Simulation summary

Compound  Space group  Case  Method  Remark  Result
rhombohedral As2Cs4Zn(11-20)  R-3m  slab thickness = 6.2 Å  DFT (PBEsol)  -  ionization potential (IP) 1.76 eV
CsIn3  I-4m2  -  DFT-LDA  doubtful: it includes the strain energy of another functional's geometry  E_f -0.26 eV/atom